HSE06 run on polar orthorhombic (Pca21) ZrO2 with Sb on 18.8% of the cation sites and compensating vacancies on 4.69% of the O sites, stress-free, one quasi-random Zr26Sb6O61 cell (remark: not checked against measurements) finished: lattice constant a = 5.357 Å, lattice constant b = 5.103 Å, lattice constant c = 5.143 Å
rev-vdW-DF2 run on solid Lu(C2H12B2N)3(thf) (C2H12B2N has SMILES [BH3-][N+]([BH3-])(C)C), molecular crystal, sp. gr. P21/c, Z(primitive) = 4 finished: mean Lu-O bond length = 2.313 Å, mean Lu-B bond length = 2.783 Å, shortest intermolecular H-H contact = 2.17 Å, shortest intermolecular C-H contact = 2.81 Å, shortest intermolecular B-H contact = 2.96 Å
r2SCAN+rVV10 run on polar orthorhombic (Pca21) HfO2 with Sc on 18.8% of the cation sites and compensating vacancies on 4.69% of the O sites, stress-free, one quasi-random Hf26Sc6O61 cell (remark: not checked against measurements; the polar phase is strongly distorted; a more distorted form of the stress-free polar phase is lower) finished: Hill bulk modulus = 197 GPa, Hill shear modulus = 88 GPa
PBE0-D3(BJ)//ωB97X-D3(BJ) run on gaseous VF4, name: vanadium tetrafluoride (remark: not checked against measurements) finished: anion vertical detachment energy = 3.87 eV
r2SCAN+rVV10 run on Si,Ti-codoped polar orthorhombic HfO₂ (Pca2₁) with 3.12% Si and 3.12% Ti on the cation sites, fully relaxed, single Hf₃₀SiTiO₆₄ SQS (remark: not checked against measurements) finished: mean optical permittivity = 4.75
a collision-limit estimate on CCSD(T)//PBE0-D3(BJ) with Lindemann falloff run on gas-phase reaction TaF5 → TaF4 + F (remark: not checked against measurements) finished: log10 of an upper bound on the rate constant in s⁻¹ (300 °C, in 100 Pa of N2) = -35.4
RPBE//PBE0-D3(BJ) run on gas-phase reaction SiCl2(CH3)2 → SiClCH3 + CH3Cl (remark: not checked against measurements) finished: reaction enthalpy at 298 K = 321.6 kJ/mol
HSE06 on r2SCAN geometries run on amorphous indium gallium zinc oxide with an atomic ratio of In:Ga:Zn = 3:1:1, O atom (bonded to 3 In and 1 Zn at 2.08 to 2.31 Å), quenched sample no. 4, free of defects (remark: such values missed their lab check; a learned potential made the glass) finished: quadrupole coupling C_Q of ¹⁷O = 2.92 MHz